Calculated properties

Zn4CdSe2Te3 in Cm, (010) facet, 8.5 Å thick layer by hybrid DFT (HSE06) → EA 3.41 eV
In2FeSe4 in I-42m, (101) facet, 10.3 Å thick layer by DFT (r2SCAN) → average nearest-neighbour interatomic distance 2.462 Å, distance between the top and bottom atomic planes of the slab 9.284 Å, shortest interatomic distance d_min 2.369 Å
Ba3As in R-3m, (11-20) surface, 4.6 Å film by DFT (r2SCAN) → surface energy σ 0.41 J m⁻²
Pd2Sr3As3 in Cmcm, (110) facet, 8.1 Å thick layer by r2SCAN+rVV10 → calculated Eg 0.00 eV
Co4Ir3 in Imm2 by DFT (PBEsol) (remark: not the ground state) → net magnetization 0.73 μB/atom
CuRhCa3 in Pmmn, (001) facet, 12.9 Å thick layer by optB88-vdW → near-Fermi-level density of states (DOS, window half-width ≈ 0.2 eV) 0.415 states/eV per atom
Ga4BP5 in R3m, (11-20) facet, 3.7 Å thick layer by HISS → E_vac − E_VBM 6.28 eV
Ni3CoFe2 in P-3m1, (11-20) facet, 4.9 Å thick layer by HSEsol (remark: doubtful: it includes the strain energy of another functional's geometry) → surface energy σ 2.01 J m⁻²
double perovskite WNiCa2O6 by hybrid DFT (HSE06) → calculated Eg 4.06 eV
PdCu4O8 in F-43m by PBEsol+DMFT → maximum long-time d-shell magnetic moment in the paramagnetic phase 0.794 μB, max. d-shell μ_inst 1.690 μB, mass enhancement m*/m 1.543
Ag2Te3 in Immm by DFT (r2SCAN) → cell volume per atom 28.8 A^3/atom
4Hb-TaSe2, substitutional N impurity at the Se site (site 1 of 2), 1 out of 24 by DFT-LDA → near-Fermi-level density of states (DOS, window half-width ≈ 0.4 eV) 0.572 states/eV per atom
Sc8As3Te4S in R-3m, neutral vacancy on the Sc sublattice (next to 3 As and 3 Te), 32-atom supercell, elemental reference states by optB88-vdW (remark: doubtful: it includes the strain energy of another functional's geometry) → E_form 1.99 eV
Cu4Ag2Ni in I4mm, (100) facet, 4.1 Å thick layer by EAM (force field) (remark: doubtful: the cells may differ in a second way, such as a distortion that only some of them made, so their differences needn't come from the stated change) → surface energy σ 1.52 J m⁻²
In2CuAgS4 in I-42m by PET-MAD-S 1.6 (machine-learned potential) → formation energy -0.62 eV/atom
InSbS3 in C2/m, nanosheet, 1 monolayer by DFT-LDA → harmonic average of the effective mass of holes over crystal directions 0.764 m0